Experiment gives Mg2GeO4 (Pnma) a density of 4.029 g/cm³ (olivine, single crystal, 298 K).
Task: estimate the r2SCAN result for Mg2GeO4 in Pnma.
Answer: D_calc 4.04 g/cc, formation energy with respect to competing phases 18 meV per atom and crystal binding energy relative to isolated atoms 5.22 eV/atom

Task: estimate the r2SCAN result for GaCdAgTe3 in I-42d, #122.
Answer: D_calc 5.79 g/cc, formation energy with respect to competing phases 10 meV per atom and crystal binding energy relative to isolated atoms 2.67 eV/atom

Q: What does r2SCAN give for Co4MnGe6 in P-3m1, #164?
A: The D_calc is 7.85 g/cc, the formation energy with respect to competing phases is 231 meV per atom, the crystal binding energy relative to isolated atoms is 4.03 eV/atom and the total density of states (TDOS) at E_F is 0.35 per eV per atom.

Task: estimate the r2SCAN result for MoTl2O4 in C2, #5.
Answer: D_calc 6.91 g/cc, formation energy with respect to competing phases -85 meV per atom and crystal binding energy relative to isolated atoms 4.70 eV/atom

Q: What does r2SCAN give for Ag2P3O9 in P63/mcm, #193?
A: The D_calc is 4.07 g/cc, the formation energy with respect to competing phases is 3 meV per atom, the crystal binding energy relative to isolated atoms is 4.73 eV/atom and the total density of states (TDOS) at E_F is 0.21 per eV per atom.

Q: What does r2SCAN give for Al35ZrN36 in P3m1?
A: The D_calc is 3.37 g/cc, the formation energy with respect to competing phases is 49 meV per atom and the crystal binding energy relative to isolated atoms is 5.81 eV/atom.

Task: estimate the r2SCAN result for Hf3GeN in Cmcm, #63.
Answer: D_calc 12.82 g/cc, formation energy with respect to competing phases -19 meV per atom, crystal binding energy relative to isolated atoms 6.77 eV/atom and total density of states (TDOS) at E_F 0.40 per eV per atom

Task: estimate the r2SCAN result for Hf2Ti3C4 in C2/m.
Answer: D_calc 8.26 g/cc, formation energy with respect to competing phases 54 meV per atom, crystal binding energy relative to isolated atoms 7.31 eV/atom and total density of states (TDOS) at E_F 0.25 per eV per atom

Task: estimate the r2SCAN result for Cu2CdSnSe2S2 in C2.
Answer: D_calc 5.29 g/cc, formation energy with respect to competing phases 17 meV per atom and crystal binding energy relative to isolated atoms 3.36 eV/atom

Task: estimate the r2SCAN result for TaAg7S6 in Pc, #7.
Answer: D_calc 6.26 g/cc, formation energy with respect to competing phases 8 meV per atom and crystal binding energy relative to isolated atoms 3.64 eV/atom

Task: estimate the r2SCAN+rVV10 result for ordered Mg0.75Zn0.25Te in I-42m, #121.
Answer: D_calc 4.19 g/cc, formation energy with respect to competing phases 12 meV per atom and crystal binding energy relative to isolated atoms 3.02 eV/atom

Task: estimate the r2SCAN result for RhLaGe in Pnma, #62.
Answer: D_calc 8.52 g/cc, formation energy with respect to competing phases 31 meV per atom, crystal binding energy relative to isolated atoms 5.36 eV/atom and total density of states (TDOS) at E_F 0.31 per eV per atom

Q: What does r2SCAN+rVV10 give for AlNaSe2 in I4/mcm, #140?
A: The D_calc is 3.82 g/cc, the formation energy with respect to competing phases is 11 meV per atom and the crystal binding energy relative to isolated atoms is 3.77 eV/atom.

Task: estimate the r2SCAN result for In2SnTe in I-42d.
Answer: D_calc 5.41 g/cc, formation energy with respect to competing phases 3 meV per atom and crystal binding energy relative to isolated atoms 2.82 eV/atom

Q: What does r2SCAN give for Tl3LiO2 in C2/m, #12?
A: The D_calc is 8.06 g/cc, the formation energy with respect to competing phases is 117 meV per atom and the crystal binding energy relative to isolated atoms is 3.12 eV/atom.

Task: estimate the r2SCAN result for Rh15NiMn16Si16 in Cm, #8.
Answer: D_calc 7.34 g/cc, formation energy with respect to competing phases 4 meV per atom, crystal binding energy relative to isolated atoms 5.14 eV/atom and total density of states (TDOS) at E_F 0.28 per eV per atom

Task: estimate the r2SCAN result for MoGa20Sc11O48 in F222, #22.
Answer: D_calc 5.37 g/cc, formation energy with respect to competing phases 73 meV per atom and crystal binding energy relative to isolated atoms 5.66 eV/atom

Task: estimate the r2SCAN+rVV10 result for Bi3TeS6 in P-1.
Answer: D_calc 5.94 g/cc, formation energy with respect to competing phases 48 meV per atom and crystal binding energy relative to isolated atoms 3.15 eV/atom

Q: What does r2SCAN give for Ni5Ge3 in C2/c, #15?
A: The D_calc is 8.77 g/cc, the formation energy with respect to competing phases is -2 meV per atom, the crystal binding energy relative to isolated atoms is 4.62 eV/atom and the total density of states (TDOS) at E_F is 0.57 per eV per atom.

Q: What does r2SCAN give for IrRuNiBa3O9 in P-3m1, #164?
A: The D_calc is 7.44 g/cc, the formation energy with respect to competing phases is 12 meV per atom, the crystal binding energy relative to isolated atoms is 5.29 eV/atom and the total density of states (TDOS) at E_F is 0.33 per eV per atom.

Task: estimate the r2SCAN result for NbLiTeO6 in R3, #146.
Answer: D_calc 5.26 g/cc, formation energy with respect to competing phases -12 meV per atom and crystal binding energy relative to isolated atoms 5.03 eV/atom

Q: What does r2SCAN give for Bi2CoHf6 in P-62m, #189?
A: The D_calc is 13.45 g/cc, the formation energy with respect to competing phases is -19 meV per atom, the crystal binding energy relative to isolated atoms is 5.54 eV/atom and the total density of states (TDOS) at E_F is 0.55 per eV per atom.

Task: estimate the r2SCAN result for InBiS2 in P-1, #2.
Answer: D_calc 5.86 g/cc, formation energy with respect to competing phases 125 meV per atom and crystal binding energy relative to isolated atoms 3.09 eV/atom

Q: What does r2SCAN give for Mn5Ga2Si in Cmcm?
A: The D_calc is 6.53 g/cc, the formation energy with respect to competing phases is 29 meV per atom, the crystal binding energy relative to isolated atoms is 3.54 eV/atom and the total density of states (TDOS) at E_F is 0.47 per eV per atom.

Q: What does r2SCAN give for Au2PdHf in Pmmn, #59?
A: The D_calc is 16.41 g/cc, the formation energy with respect to competing phases is -13 meV per atom, the crystal binding energy relative to isolated atoms is 4.98 eV/atom and the total density of states (TDOS) at E_F is 0.39 per eV per atom.

Q: What does rev-vdW-DF2 give for Bi2AsS2 in P-1, #2?
A: The D_calc is 6.60 g/cc and the formation energy with respect to competing phases is 192 meV per atom.

Q: What does r2SCAN give for TiHf2N3 in I4/mmm, #139?
A: The D_calc is 11.21 g/cc, the formation energy with respect to competing phases is 31 meV per atom, the crystal binding energy relative to isolated atoms is 7.19 eV/atom and the total density of states (TDOS) at E_F is 0.34 per eV per atom.

Task: estimate the r2SCAN+rVV10 result for HgZn2Te2S in Cmc21.
Answer: D_calc 6.36 g/cc, formation energy with respect to competing phases 81 meV per atom and crystal binding energy relative to isolated atoms 2.51 eV/atom

Task: estimate the r2SCAN result for Nb8Pr7LaO32 in C2, #5.
Answer: D_calc 6.01 g/cc and formation energy with respect to competing phases 0 meV per atom

Task: estimate the r2SCAN+rVV10 result for Hg2La in P6/mmm, #191.
Answer: D_calc 11.58 g/cc, formation energy with respect to competing phases -29 meV per atom, crystal binding energy relative to isolated atoms 2.52 eV/atom and total density of states (TDOS) at E_F 0.64 per eV per atom

In the lab, Pb3O4 (P42/mbc) shows a density of 8.9 g/cm³ (minium, tetragonal) and a cohesive energy of 3.3927 eV per atom (tetragonal, 0 K).
Q: What does r2SCAN+rVV10 give for Pb3O4 in P42/mbc, #135?
A: The D_calc is 8.85 g/cc, the formation energy with respect to competing phases is -11 meV per atom and the crystal binding energy relative to isolated atoms is 4.12 eV/atom.

Q: What does r2SCAN give for PdLi in P-6m2, #187?
A: The D_calc is 6.86 g/cc, the formation energy with respect to competing phases is -47 meV per atom, the crystal binding energy relative to isolated atoms is 3.25 eV/atom and the total density of states (TDOS) at E_F is 0.27 per eV per atom.